DFT results

## In2NAs (P3m1), on the lattice of In2NP
GGA-PBEsol results
mean nearest-neighbour (NN) spacing: 2.255 angstrom
mean bond length between the As site and its 4 nearest neighbours: 2.522 angstrom

## BAl3As4 (Amm2)
GLLB-SC results
orientationally averaged effective hole mass (harmonic average): 0.222 m_0

## Zr2NbN3 (P-6m2)
PET-MAD-S 1.6 (machine-learned potential) results
V/N: 11.9 A^3/atom

## SnPtSe₄ (P2/m, No. 10)
rev-vdW-DF2 results
ΔE_f: -0.38 eV/atom

## ZrSnSe₃Te, free-standing 2D crystal, -1.5% in-plane biaxial strain
PBE+SOC results
density of electronic states g(E) within roughly 0.2 eV on either side of the Fermi level: 0.178 states/eV per atom

## Pb₂SnTiO₆ (Pmm2, No. 25)
GGA-PBEsol results
V/N: 13.1 A^3/atom

## gamma-potassium nitrate, uniaxially strained by +1% along [11̄00]
HSE06@PBE results
theoretical electronic band gap: 5.09 eV

## wurtzite ZnTe (P63mc)
GGA-PBEsol results
remark: doubtful: it includes the strain energy of another functional's geometry
energy difference ΔE with respect to the zincblende phase: 5.69 meV per atom